Calculations on U2SbN2 (space group I4/mmm) with PBE yield a formation enthalpy of -1.2 eV atom⁻¹.

Calculations on Rb2FeTe2 (space group Ibam) with r2SCAN yield a formation enthalpy of -0.8 eV atom⁻¹.